a shorted capacitor of polar (Pca21) Hf0.5Zr0.5O2 (111) between Ru(0001) electrodes, 6 cation planes thick, ordered alloy, hcp Ru strained to fit the film, abrupt single-domain model, polarization counted from cubic fluorite, with 1/2 O removed and 1/2 N added for each outermost cation at its top interface, polarized toward the top interface by LDA on r2SCAN+rVV10 geometries (remark: not checked against measurements; includes any change in the interface's reconstruction) => energy change from the stoichiometric interface (relative to O2 and N2 at 0 K, uncorrected) 1.80 eV per O replaced